DFT results

Within DFT (PBEsol), the band of the O-H stretch of weakly hydrogen-bonded OH bonded to Si (one mode per cell) at the reacting site before the step O-H* + O-Ru(EtCp)* → (O)2Ru* + EtCpH (earlier: Ru(EtCp)(dmpd) binds at O-H and loses dmpd as Hdmpd; dmpd = 2,4-dimethylpentadienyl) on amorphous SiO2 with a surface OH density of 4.1 nm⁻² (1.5 nm² cell) (remark: not checked against measurements; one small patch, and a learned potential made the glass; rough, from few k-points) is found to have a sum of the two in-plane components of the infrared intensity per cell of 360 km/mol.